{"compound": "LuYHg2", "space_group": "Fm-3m", "method": "DFT (r2SCAN)", "formation enthalpy [eV per atom]": -0.55}
{"compound": "PbThSe", "space_group": "I4/mmm", "method": "DFT (r2SCAN)", "formation enthalpy [eV per atom]": -1.27}
{"compound": "RbSnCl3", "space_group": "Pna21", "method": "r2SCAN+rVV10", "formation enthalpy [eV per atom]": -1.66}
{"compound": "ScMgSi", "space_group": "P-62m, #189", "method": "DFT (r2SCAN)", "formation enthalpy [eV per atom]": -0.48}
{"compound": "Bi(OH)F2", "space_group": "Cc", "method": "DFT (r2SCAN)", "formation enthalpy [eV per atom]": -1.89}
{"compound": "KZnP", "space_group": "P6_3/mmc, #194", "method": "hybrid DFT (HSE06)", "formation enthalpy [eV per atom]": -0.53}
{"compound": "K3Pb2Sn4H3", "space_group": "P31m, #157", "method": "r2SCAN+rVV10", "formation enthalpy [eV per atom]": -0.19}
{"compound": "chalcopyrite cadmium tin arsenide", "method": "DFT (r2SCAN)", "formation enthalpy [eV per atom]": -0.20, "experimental value": "formation enthalpy = -60.7 kJ/mol"}